{"compound": "zincblende gallium arsenide", "space_group": "F-43m, cubic", "system": "Sn atom occupying an As lattice site, charge 0, spin 1/2, about C1 symmetry, nucleus: As with 4 Ga at 2.45 to 2.47 Å, 3.99 Å from the atom with the most spin", "method": "r2SCAN on HSE06 geometries", "remark": "probably depends on the cell's size; sensitive to the k-mesh; the isotropic part lacks core polarization; in a test radical the isotropic part was over 25% off the all-electron value", "⁷⁵As isotropic hyperfine coupling constant a_iso [MHz]": 19.5, "⁷⁵As dipolar hyperfine coupling A_dip (A∥ = A_iso + 2A_dip) [MHz]": 17.2}